Calculated properties

Sr2Pt4Ge3As (P-4m2, #115) was studied in r2SCAN, where its Sr-4d N(E_F) per eV per Sr atom equals 0.36, its Pt-5d N(E_F) per eV per Pt atom equals 0.32, its Ge-4s N(E_F) per eV per Ge atom equals 0.059, its Ge-4p N(E_F) per eV per Ge atom equals 0.48, its As-4s N(E_F) per eV per As atom equals 0.033 and its As-4p N(E_F) per eV per As atom equals 0.25. Within r2SCAN, SrInGe (P63/mmc) is found to have a Sr-4d N(E_F) per eV per Sr atom of 0.31, an In-5s N(E_F) per eV per In atom of 0.060, an In-5p N(E_F) per eV per In atom of 0.21, a Ge-4s N(E_F) per eV per Ge atom of 0.013 and a Ge-4p N(E_F) per eV per Ge atom of 0.15.